[r2SCAN shifted to the HSE06 gap] GaPOS3 (space group P1): n at 589 nm along the indicatrix axis 39° from the crystallographic c axis = 2.04, index of refraction at 39° to the b-axis for a wavelength of 589 nm = 2.27, index of refraction at 52° to the b-axis for a wavelength of 589 nm = 2.31
[r2SCAN+rVV10 shifted to the HSE06 gap] triclinic LiCl2 (space group P-1): index of refraction at 37° to the a-axis for a wavelength of 589 nm = 1.61, n at 589 nm along the indicatrix axis 40° from the crystallographic c axis = 1.63, index of refraction at 45° to the b-axis for a wavelength of 589 nm = 2.32
[r2SCAN+rVV10 shifted to the HSE06 gap] SnS2 (space group R-3m): ordinary refractive index at 589 nm = 2.67, refractive index n_c at 589 nm = 2.43 [experiment: SnS2 (P-3m1): refractive index 2.85 (in the basal plane), refractive index 2.16 (along c)]
[r2SCAN shifted to the HSE06 gap] atacamite (Cu2(OH)3Cl): index of refraction along a at a wavelength of 589 nm = 1.85, refractive index n_b at 589 nm = 1.92, refractive index n_c at 589 nm = 1.82 [experiment: refractive index 1.86 (atacamite, at 589 nm, single listed value)]
[r2SCAN+U shifted to the HSE06 gap] monoclinic Rb3Mn2PaO8 (space group C2): index of refraction at 21° to the a-axis for a wavelength of 589 nm = 2.07, refractive index n_b at 589 nm = 2.12, n at 589 nm along the indicatrix axis 20° from the crystallographic c axis = 2.18
[r2SCAN+U shifted to the HSE06 gap] monoclinic MnNb(PO4)2 (space group P2_1/m): index of refraction at 14° to the a-axis for a wavelength of 589 nm = 1.82, refractive index n_b at 589 nm = 1.95, n at 589 nm along the indicatrix axis 12° from the crystallographic c axis = 2.04
[r2SCAN+rVV10 shifted to the HSE06 gap] triclinic C14H18CdO12S2 (space group P-1): index of refraction at 19° to the b-axis for a wavelength of 589 nm = 1.57, index of refraction at 24° to the a-axis for a wavelength of 589 nm = 1.86, n at 589 nm along the indicatrix axis 19° from the crystallographic c axis = 1.97
[r2SCAN shifted to the HSE06 gap] triclinic NaHSe2 (space group P1): refractive index n for 589 nm light polarised normal to (001) = 2.14, refractive index at 589 nm nearly normal to the ac plane = 2.39, index of refraction at 6° to the a-axis for a wavelength of 589 nm = 4.33
[r2SCAN+rVV10 shifted to the HSE06 gap] CuAsO2 (space group P-1): index of refraction at 24° to the a-axis for a wavelength of 589 nm = 2.20, n at 589 nm along the indicatrix axis 39° from the crystallographic c axis = 2.29, index of refraction at 7° to the b-axis for a wavelength of 589 nm = 2.62
[r2SCAN shifted to the HSE06 gap] monoclinic Ca2ScPuO6 (space group P2_1/c): n at 589 nm along the indicatrix axis 19° from the crystallographic c axis = 2.05, refractive index n_b at 589 nm = 2.08, index of refraction at 15° to the a-axis for a wavelength of 589 nm = 2.08
[r2SCAN+U shifted to the HSE06 gap] Na2Fe3F8 (space group C2/m): refractive index at 589 nm normal to the bc plane = 1.44, refractive index n_c at 589 nm = 1.46, refractive index n_b at 589 nm = 1.47
[r2SCAN+rVV10 shifted to the HSE06 gap] monoclinic Nb4OTe9I4 (space group C2/c): refractive index at 589 nm approximately along c* = 3.57, index of refraction at 3° to the a-axis for a wavelength of 589 nm = 3.93, refractive index n_b at 589 nm = 4.52
[r2SCAN+U+rVV10 shifted to the HSE06 gap] monoclinic Fe2SbBr8 (space group C2/m): n at 589 nm along the indicatrix axis 33° from the crystallographic c axis = 1.82, refractive index n_b at 589 nm = 2.11, index of refraction at 35° to the a-axis for a wavelength of 589 nm = 2.34
[r2SCAN+rVV10 shifted to the HSE06 gap] BaDy2S4 (space group Pnma): index of refraction along a at a wavelength of 589 nm = 2.43, refractive index n_b at 589 nm = 2.50, refractive index n_c at 589 nm = 2.48
[r2SCAN shifted to the HSE06 gap] tetragonal Cs2MgH4 (space group I4/mmm): ordinary refractive index at 589 nm = 1.88, refractive index n_c at 589 nm = 1.87
[r2SCAN shifted to the HSE06 gap] monoclinic K3Sc2NpS6 (space group C2/m): refractive index n for 589 nm light polarised normal to (001) = 2.25, refractive index n_b at 589 nm = 2.64, index of refraction along a at a wavelength of 589 nm = 3.02
[r2SCAN+rVV10 shifted to the HSE06 gap] C8H21NO3Se (space group P-1): index of refraction at 34° to the b-axis for a wavelength of 589 nm = 1.60, index of refraction at 46° to the a-axis for a wavelength of 589 nm = 1.64, n at 589 nm along the indicatrix axis 37° from the crystallographic c axis = 1.67
[r2SCAN+rVV10 shifted to the HSE06 gap] monoclinic Cs3Bi2NpSe6 (space group C2/m): refractive index n for 589 nm light polarised normal to (001) = 2.65, index of refraction along a at a wavelength of 589 nm = 2.87, refractive index n_b at 589 nm = 2.87
[r2SCAN shifted to the HSE06 gap] GdOS (space group Cmce): index of refraction along a at a wavelength of 589 nm = 2.21, refractive index n_b at 589 nm = 2.52, refractive index n_c at 589 nm = 2.53
[r2SCAN shifted to the HSE06 gap + spin-orbit coupling] Tl2U3O8(TeO3)2 (space group P-1): refractive index at 589 nm approximately along c* = 1.98, index of refraction at 41° to the a-axis for a wavelength of 589 nm = 2.05, index of refraction at 32° to the b-axis for a wavelength of 589 nm = 2.09
[r2SCAN shifted to the HSE06 gap] Ba3SrPa2N6 (space group C2/m): n at 589 nm along the indicatrix axis 40° from the crystallographic c axis = 2.88, refractive index n_b at 589 nm = 2.97, index of refraction at 24° to the a-axis for a wavelength of 589 nm = 3.01
[r2SCAN shifted to the HSE06 gap] monoclinic CsK3Cd2Pb2 (space group Pm): n at 589 nm along the indicatrix axis 50° from the crystallographic c axis = 3.97, index of refraction at 35° to the a-axis for a wavelength of 589 nm = 2.38, refractive index n_b at 589 nm = 4.03
[r2SCAN shifted to the HSE06 gap] NaBiMgS3 (space group P21/m): index of refraction at 18° to the a-axis for a wavelength of 589 nm = 2.91, refractive index n_b at 589 nm = 3.06, n at 589 nm along the indicatrix axis 19° from the crystallographic c axis = 3.17
[r2SCAN+rVV10 shifted to the HSE06 gap] triclinic C18H10Ca2CuO14 (space group P-1): index of refraction at 12° to the a-axis for a wavelength of 589 nm = 1.59, n at 589 nm along the indicatrix axis 25° from the crystallographic c axis = 1.90, index of refraction at 11° to the b-axis for a wavelength of 589 nm = 1.92
[r2SCAN shifted to the HSE06 gap + spin-orbit coupling] Tl4USe5 (space group I4/m): ordinary refractive index at 589 nm = 3.76, refractive index n_c at 589 nm = 3.66
[r2SCAN shifted to the HSE06 gap] orthorhombic Na3PuO4 (space group Cmmm): index of refraction along a at a wavelength of 589 nm = 1.73, refractive index n_b at 589 nm = 2.00, refractive index n_c at 589 nm = 1.90
[r2SCAN shifted to the HSE06 gap] rhombohedral Ba2SrZn3F12 (space group R-3m): ordinary refractive index at 589 nm = 1.51, refractive index n_c at 589 nm = 1.53
[r2SCAN shifted to the HSE06 gap] Ba3HfNb4O15 (space group P4bm): ordinary refractive index at 589 nm = 2.22, refractive index n_c at 589 nm = 2.20
[r2SCAN+rVV10 shifted to the HSE06 gap] monoclinic C15H10AgN5O4 (space group P2_1): index of refraction at 17° to the a-axis for a wavelength of 589 nm = 1.65, refractive index n_b at 589 nm = 2.05, n at 589 nm along the indicatrix axis 17° from the crystallographic c axis = 2.11
[r2SCAN+U shifted to the HSE06 gap] NaNiAsO4 (space group R-3): ordinary refractive index at 589 nm = 1.74, refractive index n_c at 589 nm = 1.72
[r2SCAN+rVV10 shifted to the HSE06 gap] rhombohedral K2YGaBr6 (space group R3): ordinary refractive index at 589 nm = 1.91, refractive index n_c at 589 nm = 1.89
[r2SCAN+rVV10 shifted to the HSE06 gap] triclinic RbLi2OsCl8 (space group P-1): n at 589 nm along the indicatrix axis 37° from the crystallographic c axis = 1.82, index of refraction at 36° to the b-axis for a wavelength of 589 nm = 2.25, index of refraction at 53° to the a-axis for a wavelength of 589 nm = 2.87